{"compound": "cubic YMg(111)/hexagonal MoTe2(0001)", "method": "r2SCAN+rVV10", "remark": "this method failed a lab check: work of separation", "work of separation [J/m²]": 0.96}
{"compound": "junction between LaAl0.5Lu0.5O3 and AgTa0.75Nb0.25O3, coherently strained to (001)-oriented LaAl0.5Lu0.5O3", "method": "a dielectric-dependent hybrid+SOC", "hole barrier from the first layer into the second [eV]": -0.517, "calculated first layer's gap [eV]": 6.499, "calculated second layer's gap [eV]": 2.816}
{"compound": "junction between MgSe and HgCdS (12.5% Hg), coherently strained to (001)-oriented InP", "method": "HSE06+SOC", "electron barrier from the first layer into the second [eV]": -1.395, "hole barrier from the first layer into the second [eV]": -0.294, "calculated first layer's gap [eV]": 3.524, "calculated second layer's gap [eV]": 1.835}
{"compound": "hexagonal ScB2(0001)/6H SiC(0001)B stack", "method": "r2SCAN+rVV10 with HSE06 band edges", "remark": "this method failed a lab check: a barrier's change between two metals on one substrate", "electron barrier [eV]": 0.64, "hole barrier [eV]": 2.27}